Calculations on the point defect P_As in YPdAs (P4/nmm) (1 in 8) with r²SCAN+SOC yield a substitution energy E_sub of -0.06 eV.
Calculations on Cs5AgBr4 (I4/mmm) with HSE yield a computed smallest direct gap of 1.988 eV.
With rVV10, we obtain for the point defect Sb_Te (next to 3 Ti) in TiPtTe4 (P-3m1) (1 in 16) a substitution energy E_sub of 0.81 eV.
Calculations on PtCu2 (I4_1/amd) with GGA-PBEsol yield a formation energy from the elements of -0.13 eV/atom.
Calculations on Ca substituting for Mg in MgWRh6 (P4/mmm) (1 in 4) with HSE (remark: doubtful: it includes the strain energy of another functional's geometry) yield a substitution energy E_sub of 1.01 eV.
Calculations on a neutral N interstitial in Mo4AlGeC2 (P-6m2) (32-atom cell) with mTASK yield an electronic density of states near the Fermi level (within about 0.4 eV) of 0.481 states/eV per atom.
Calculations on a RbNbCl6(11-20) slab (R-3m) (19.2 Å film) with r²SCAN+rVV10 yield a surface energy per unit area of 0.12 J/m².
Calculations on a (100) film of Co3PtPd2 (about 11 Å thick (on the ordered crystal's own axes)) with GGA-PBEsol yield a unit-cell parameter a of 2.645 angstrom, a unit-cell parameter b of 5.306 angstrom, an average nearest-neighbor distance ⟨dNN⟩ of 2.476 angstrom and a height difference Δz between the highest and lowest atoms of 9.307 angstrom.